Computed values

L10 MnGa, biaxially strained by +1% in the (001) plane / PBEsol / strain normal to the (001) plane -1.236 %
CoNi2Al3 (P4/mmm), -1% biaxial strain in the (001) plane / PBEsol / strain normal to the (001) plane 1.571 %
layered perovskite Sr₂MoO₄, biaxially strained by -1.5% in the (001) plane / PBEsol / strain normal to the (001) plane 0.991 %
Cu3SbSe4 (I-42m), +2% biaxial strain in the (001) plane / PBEsol / strain normal to the (001) plane -2.798 %
BaAg₂Se₂ (I4/mmm), biaxially strained by +1% in the (001) plane / PBE / strain normal to the (001) plane -0.865 %
SnGeO₂ (P4/nmm), biaxially strained by +3% in the (001) plane / r²SCAN+rVV10 / strain normal to the (001) plane -1.551 %
kesterite-type Cu₂HgSnSe₄, biaxially strained by +2% in the (001) plane / PBE / strain normal to the (001) plane -2.595 %
PbSnSeTe (P4/mmm), biaxially strained by -2% in the (001) plane / PBEsol / strain normal to the (001) plane 0.196 %